orthorhombic FeSi2, gold replacing iron (Au_Fe) (site 2 of 2), on 1 of 8 sublattice sites; DFT-LDA (remark: doubtful: it includes the strain energy of another functional's geometry); substitutional energy 3.44 eV